Computed values

formula  case  functional  remark  net number of electrons transferred per unit area from the lower layer to the upper layer [×10¹² cm⁻²]
bilayer 3R-WS₂ with stacking sequence AbA-BcB from bottom to top  -4% in-plane biaxial strain, sites labeled bottom to top, uppercase for anions and lowercase for cations  r2SCAN+rVV10  not checked against measurements  1.17